According to ωB97M-V/SMD//B3LYP-D4, the intermediate in the aqueous oxidation of the Ge-Ge bond of Ge(GeH3)2(OH)-GeH3 (a cluster model of germanium) by H2O2 with NH3 (3 further explicit waters, etchant at 1 mol/L, its parts already together, multistep oxidation; at this point: adduct) has a WBI of the Ge–Ge bond to the leaving group of 0.95, a central Ge atomic charge (IAO) of 0.44 e and an IAO-derived partial atomic charge on the Ge being displaced of 0.25 e.
At the ωB97M-V/SMD//B3LYP-D4 level, the transition state in the aqueous oxidation of the Ge-Ge bond of GeH2(GeH3)-GeH3 (a cluster model of germanium) by Br2 (3 further explicit waters, etchant at 1 mol/L, one-step oxidation; at this point: 2 Ge-Br bonds form, Ge-Ge breaks and Br-Br breaks) shows a WBI of the Ge–Ge bond to the leaving group of 0.58, a central Ge atomic charge (IAO) of 0.19 e, an IAO-derived partial atomic charge on the Ge being displaced of 0.39 e and a Wiberg bond index of the forming Ge–Br bond of 0.34.
At the ωB97M-V/SMD//B3LYP-D4 level, the second transition state in the aqueous oxidation of the Ge-Ge bond of Ge(GeH3)(OH)F-GeH3 (a cluster model of germanium) by HO2⁻ (3 further explicit waters, etchant at 1 mol/L, multistep oxidation; at this point: Ge-O forms, Ge-Ge breaks and O-O breaks) (remark: probably too high, as this functional overestimates saddles with a long O-O bond) shows a WBI of the Ge–Ge bond to the leaving group of 0.61, a central Ge atomic charge (IAO) of 1.11 e and an IAO-derived partial atomic charge on the Ge being displaced of 0.19 e.
At the ωB97M-V/SMD//B3LYP-D4 level, the transition state in the aqueous oxidation of the Ge-Ge bond of Ge(GeH3)2(OH)-GeH3 (a cluster model of germanium) by H2O2 with HCl (3 further explicit waters, etchant at 1 mol/L, its parts already together, one-step oxidation; at this point: 2 Ge-O bonds form, Ge-Ge breaks and O-O breaks) shows a WBI of the Ge–Ge bond to the leaving group of 0.88, a central Ge atomic charge (IAO) of 0.51 e, an IAO-derived partial atomic charge on the Ge being displaced of 0.28 e and a Wiberg bond index of the forming Ge–O bond of 0.34.